First-principles data

r2SCAN gives Ba2 Ca1 Sn1 Te4 [R-3m] an average volume per atom of 38.2 Å³ per atom.
PBEsol predicts that Ni1 Si1 Y1 [I4_1md] has an average volume per atom of 17.6 Å³ per atom.